GLLB-SC predicts that an atomically thin sheet of BN (P-6m2, hexagonal) (1L) (remark: doubtful) has a me* of 0.56 m0.
DFT (PBE) gives BiSbBr6 (C2, monoclinic) a me* of 0.61 m0.